Calculations on Ga2B2N3As in Pmm2, No. 25 (at the lattice parameters of Al2B2N3As) with rVV10 yield a min. optical phonon freq. at Γ (imag. as negative) of -184.4 cm^-1.
With PET-MAD-S 1.6 (machine-learned potential), we obtain for Hg2AsBr in P3m1 a formation energy of -0.2 eV per atom.
With GGA-PBEsol, we obtain for Cr3MnS4 in P2/m, No. 10 (remark: not the ground state) a crystal density of 5.241 g cm⁻³, an avg. NN distance rNN of 2.372 angstrom, a lattice parameter b of 3.350 angstrom, a unit cell dimension c of 5.804 angstrom, an angle between the a and c axes of the conventional cell of 90.18 degrees and an avg. NN distance at the S site (6 neighbors) of 2.377 angstrom.
Calculations on B1 NaI with PBE0 yield a calculated VBM–CBM gap of 5.5 eV. Measurements on it find a band gap of 5.8 eV.